{"compound": "OH-terminated amorphous SiO2 (4.1 OH nm⁻²)", "method": "HSE06 ΔSCF on r2SCAN+rVV10 geometries", "remark": "its lab check passed, but had no case like this; one small patch, and a learned potential made the glass; the surface is metastable, as it has a lower form", "Si 2p3/2 core-level binding energy of an interior atom about 5 Å below the surface (relative to vacuum, calibrated against one experimental peak) [eV]": 108.91, "O 1s core-level binding energy of an interior atom about 5 Å below the surface (relative to vacuum, calibrated against one experimental peak) [eV]": 538.17}
{"compound": "bare Si(100) p(2×2) surface with tilted dimers", "system": "surface Si atom (bonded to 3 Si, and to O of the adsorbate; 0.5 Å below the adsorbate-free surface's top heavy atom) beside intact adsorbed H2O2, coverage 0.85 per nm²", "method": "HSE06 ΔSCF on r2SCAN+rVV10 geometries", "remark": "at best metastable, as a reacted form is lower", "Si 2p3/2 XPS binding energy referred to the vacuum level of the surface before adsorption and calibrated to a single measured peak [eV]": 105.28, "Si 2p3/2 binding energy shift relative to the substrate peak [eV]": 0.99}
{"compound": "NiSi(010) (clean surface, Pnma indexing, b = shortest axis)", "system": "surface Si atom (bonded to 4 Ni and Si, and to Cl of the adsorbate; 0.1 Å above the adsorbate-free surface's top heavy atom) beside reacted MoOCl4 (split into Cl3MoO (on Ni and Si) and Cl (on Si)), coverage 0.89 per nm²", "method": "r2SCAN ΔSCF on r2SCAN+rVV10 geometries", "remark": "its lab check passed, but had no case like this; the thin slab distorts; the surface is metastable, as it has a lower form; other products may be lower", "Si 2p3/2 core-level binding energy (CLBE, Fermi-level reference, aligned to one measured peak) [eV]": 99.77, "Si 2p3/2 binding energy shift relative to the substrate peak [eV]": 0.20, "initial-state contribution to the Si 2p3/2 core-level shift relative to the substrate peak [eV]": 0.14, "final-state term of ΔEB(Si 2p3/2) relative to the substrate peak [eV]": 0.06}